Calculated properties

- AsIn in P4_2/mnm, tetragonal, (001) surface plane, 4.3 Å film: HSEsol electron affinity 3.57 eV [experiment: AsIn (cubic, F-43m): electron affinity = 4.9 eV]
- vacancy-ordered double perovskite I6PdRb2, (111) surface plane, 12.8 Å film: LAK electron affinity 5.29 eV